Calculations on L21 GdAg₂In with HISS yield a magnetization M of 1.81 μB per atom.
With DFT-r2SCAN, we obtain for tetragonal Fe₆Cu₃PdNi₂ [No. 123] a magnetization M of 1.60 μB per atom.